Calculated properties

compound  symmetry  functional  remark  transport spin polarization for the optimal current direction [%]  maximum altermagnetic spin splitting [eV]  average altermagnetic spin splitting [eV]
Mo2O5  No. 2  r²SCAN+U  not an altermagnet  0.00  0.00  0.000
InCrO3  R3c  r2SCAN  not an altermagnet  0.00  0.00  0.000